HfCu (No. 129) was studied in PBEsol+SOC, where its calculated band gap equals 0.00 eV.